{"formula": "HgCd3Se4", "sg": "Pmn2_1, no. 31", "xc": "DFT (r2SCAN)", "volume [A^3/atom]": 29}
{"formula": "Sn3Cu8Sc", "sg": "P3m1, no. 156", "case": "neutral H interstitial defect (H_i), 36-atom cell, from the pure elements", "xc": "hybrid DFT (HSE06)", "remark": "doubtful: it includes the strain energy of another functional's geometry", "energy of formation [eV]": 0.1}
{"formula": "AsSeCl", "case": "neutral Se-on-Cl antisite defect (SeCl) in a sheet, 36-atom cell", "xc": "hybrid DFT (HSE06)", "remark": "doubtful", "work function Φ [eV]": 6.2}
{"formula": "SrLaIr2Ge4", "sg": "Amm2", "case": "(010) surface, 8.8 Å film", "xc": "hybrid DFT (HSE06)", "work function Φ [eV]": 3.6}
{"formula": "Cu4Pt5(110) surface", "sg": "I4/mmm, no. 139", "case": "11.4 Å film", "xc": "r2SCAN+D3(BJ)-ATM", "work function Φ [eV]": 5.4}
{"formula": "Sn2Ge8SeS5Te4", "sg": "Amm2, no. 38", "xc": "DFT-LDA", "remark": "doubtful: it includes the strain energy of another functional's geometry", "E_form [eV per atom]": -0.2}
{"formula": "Cr3C(010) surface", "sg": "Pnma, no. 62", "case": "16.5 Å film", "xc": "HSE12s", "theoretical E_gap [eV]": 0.0}
{"formula": "Hf2Ni2GaBi", "sg": "I-42d", "xc": "DFT (PBEsol)", "electron effective mass m* [m0]": 0.52}